DFT results

When an O atom (neighbours Ga at 1.90 Å (which has 5 O), In at 2.06 Å (5 O), In at 2.18 Å (6 O)) in low-density a-InGaZnO4 (ρ = 5.53 g/cm³) (defect-free, quenched sample 6, 1 eV broadening, energy scale calibrated to ZnO's measured peak) is calculated with LAK with a full core hole on r²SCAN geometries (remark: such values missed their lab check; a learned potential made the glass), the oxygen K-edge XAS onset (0.25 Mb cross-section threshold) is 531.07 eV, the absorption-weighted mean photon energy ⟨E⟩ at the O K edge from 528 to 548 eV is 538.42 eV, the O K-edge XANES peak energy (peak 1 of 4) is 532.0 eV, the O K-edge absorption peak energy (2nd of 4 peaks) is 534.5 eV, the E_peak (O K-edge absorption, peak 3 of 4) is 537.8 eV and the X-ray absorption peak energy Ep (O K edge, 4th of 4 peaks) is 543.3 eV.